DFT results

Hf2ON2 in I4/mmm, at T = 600 K / r2SCAN / a-axis phonon thermal conductivity κph: 14 W/m·K / lattice thermal conductivity along the b axis: 14 W/m·K / phonon thermal conductivity parallel to c: 8.4 W/m·K
Ba4PdO6 in R-3c, hole transport / HSE06+SOC / thermopower S with 1e+18 carriers/cm³ at 900 K: 703 μV/K / thermopower S with 1e+19 carriers/cm³ at 900 K: 505 μV/K / thermopower S with 1e+20 carriers/cm³ at 900 K: 311 μV/K / thermopower S with 1e+21 carriers/cm³ at 900 K: 144 μV/K
CdSb2O6 in P-31m / r2SCAN / shortest Sb–O bond length: 1.99 Å / shortest Cd–O bond length: 2.34 Å
CsAlF4 in P-62m / r2SCAN / Kurtz–Perry effective second-harmonic generation coefficient dKP: 0.17 pm/V / maximum SHG coefficient d for parallel pump and harmonic polarizations: 0.24 pm/V / Miller's ratio: 0.133 pm/V
Ca2TiVO6 in P21/c / r²SCAN+U / ΔEf: -3.19 eV per atom
ordered TiGe0.5Si1.5 in C2221, at T = 600 K / r2SCAN / 3rd-order/2nd-order force ratio in percent for thermal displacements with classical statistics: 21 / four-phonon share of heat-carrying phonon scattering in per cent: 9 / wave-like tunneling share of κL in percent: 6
ErAgSi in P-62m, electrons / HSE06 / thermopower S with 1e+18 carriers/cm³ at 300 K: -18 μV/K / thermopower S with 1e+19 carriers/cm³ at 300 K: -18 μV/K / thermopower S with 1e+20 carriers/cm³ at 300 K: -19 μV/K / thermopower S with 1e+21 carriers/cm³ at 300 K: -13 μV/K
pyrite-type CdS2 in Pa-3 / r2SCAN / conduction-band Fröhlich electron–phonon coupling constant: 1.28 / e⁻ polaron binding energy: 33 meV / electron polaron mass: 0.71 m₀ / hole polaron coupling constant (Froehlich alpha): 1.41 / stabilisation energy of the hole polaron: 37 meV / polaron-renormalised hole mass: 0.79 m₀
Y2Cl3 in C2/m, hole transport / r²SCAN+SOC (remark: The undoped crystal's own electrons and holes change the coefficient by 10 μV/K or more up to 10¹⁸ per cm³ at 600 K and up to 10²⁰ at 900 K, and the second set's often at heavier doping and lower temperature too. Those values, of which some even have their sign reversed, hang on the gap, and on giving electrons and holes the same relaxation time. r2SCAN usually makes a gap too narrow. HSE06 gives these bands a gap of 1.22 eV) / thermopower S with 1e+18 carriers/cm³ at 900 K: -300 μV/K / thermopower S with 1e+19 carriers/cm³ at 900 K: 30 μV/K / thermopower S with 1e+20 carriers/cm³ at 900 K: 354 μV/K / thermopower S with 1e+21 carriers/cm³ at 900 K: 164 μV/K
In7RhGeO8 in F-43m / r²SCAN+SOC (remark: The undoped crystal's own electrons and holes change the coefficient by 10 μV/K or more up to 10¹⁹ per cm³ at 900 K, and the second set's often at heavier doping and lower temperature too. Those values hang on the gap, and on giving electrons and holes the same relaxation time. r2SCAN usually makes a gap too narrow. HSE06 gives these bands a gap of 1.66 eV; The holes are so heavy that they may hop rather than move in bands, which the calculation assumes) / undoped Seebeck coefficient at 900 K in the density-of-states scattering model: -489 μV/K
LuAlO3 in Pnma / r2SCAN / ΔEf: -3.61 eV per atom
SrGaSn in P63/mmc / r2SCAN / F_vib(50 K): 21 meV/atom / F_vib(100 K): 14 meV/atom / F_vib(200 K): -12 meV/atom / F_vib(298 K): -51 meV/atom / F_vib(600 K): -212 meV/atom / F_vib(1000 K): -486 meV/atom